Simulation summary

Within PBEsol0, cubic BaTiO3 (space group Pm-3m) (+4.5% shear strain between [001] and [110]) is found to have a calculated E_gap of 3.68 eV. As measured, unstrained BaTiO3 (Pm-3m) has a band gap of 3.41 eV (thermal gap from high-temperature equilibrium conductivity (above 600 C), conductivity minimum vs PO2).
Within r2SCAN, Cs1 F3 K2 (space group #164) is found to have a mean atomic volume of 21.4 Å³/atom.
Within SOGGA, C1 Fe1 Y2 (space group #71) (-1% isotropic strain within the (001) plane) is found to have a mean atomic volume of 19.8 Å³/atom.
Ge3 Si1 (space group #11) (-1% isotropic strain within the (001) plane) was studied in r2SCAN, where its mean atomic volume equals 21.7 Å³/atom.